DFT results

Ir<sub>2</sub>RhNi<sub>2</sub> (space group C2/m, monoclinic) by r²SCAN+rVV10 -> ⟨ε<sub>2</sub>^inter⟩ (λ = 800–2500 nm) 113.9, average 700–1350 nm optical absorption per particle volume for a small spherical nanoparticle in water 1.7 μm² per μm³, average 400–700 nm optical absorption per particle volume for a small spherical nanoparticle in water 7.5 μm² per μm³
MgHf3S6 (space group I41/amd) by r²SCAN+rVV10 -> ⟨ε<sub>2</sub>^inter⟩ (λ = 800–2500 nm) 4.3, average 700–1350 nm optical absorption per particle volume for a small spherical nanoparticle in water 19.4 μm² per μm³, average 400–700 nm optical absorption per particle volume for a small spherical nanoparticle in water 4.1 μm² per μm³
TiCrTc2 (space group Fm-3m) by r2SCAN -> ⟨ε<sub>2</sub>^inter⟩ (λ = 800–2500 nm) 92.2, average 700–1350 nm optical absorption per particle volume for a small spherical nanoparticle in water 2.6 μm² per μm³, average 400–700 nm optical absorption per particle volume for a small spherical nanoparticle in water 8.2 μm² per μm³
La<sub>4</sub>GeSe<sub>3</sub> (space group Pm-3m, cubic) by r²SCAN+rVV10 -> ⟨ε<sub>2</sub>^inter⟩ (λ = 800–2500 nm) 10.0, average 700–1350 nm optical absorption per particle volume for a small spherical nanoparticle in water 15.2 μm² per μm³, average 400–700 nm optical absorption per particle volume for a small spherical nanoparticle in water 20.1 μm² per μm³
SnNi<sub>2</sub>Hf<sub>2</sub> (space group P4<sub>2</sub>/mnm, tetragonal) by r2SCAN -> ⟨ε<sub>2</sub>^inter⟩ (λ = 800–2500 nm) 40.1, average 700–1350 nm optical absorption per particle volume for a small spherical nanoparticle in water 3.8 μm² per μm³, average 400–700 nm optical absorption per particle volume for a small spherical nanoparticle in water 12.5 μm² per μm³
CuPdGe (space group P-62m, hexagonal) by r2SCAN -> ⟨ε<sub>2</sub>^inter⟩ (λ = 800–2500 nm) 28.9, average 700–1350 nm optical absorption per particle volume for a small spherical nanoparticle in water 5.1 μm² per μm³, average 400–700 nm optical absorption per particle volume for a small spherical nanoparticle in water 20.7 μm² per μm³
Ga<sub>5</sub>Sc<sub>3</sub> (space group Pnma, orthorhombic) by r2SCAN -> ⟨ε<sub>2</sub>^inter⟩ (λ = 800–2500 nm) 44.9, average 700–1350 nm optical absorption per particle volume for a small spherical nanoparticle in water 4.8 μm² per μm³, average 400–700 nm optical absorption per particle volume for a small spherical nanoparticle in water 15.0 μm² per μm³
Lu3GeS2 (space group Immm) by r2SCAN -> ⟨ε<sub>2</sub>^inter⟩ (λ = 800–2500 nm) 4.4, average 700–1350 nm optical absorption per particle volume for a small spherical nanoparticle in water 16.0 μm² per μm³, average 400–700 nm optical absorption per particle volume for a small spherical nanoparticle in water 13.9 μm² per μm³